At the GGA-PBEsol level, the (110) surface of AuIn (space group P4/mmm) (15.6 Å film) shows an average nearest-neighbor distance of 2.922 Å, a geometric slab thickness excluding atomic radii of 13.10 Å and a separation of the closest pair of atoms of 2.922 Å.
According to LDA, O₆RuSr₂Ti (space group #123) has an average DOS within approximately ±0.4 eV of the Fermi level of 0.370 states/eV per atom.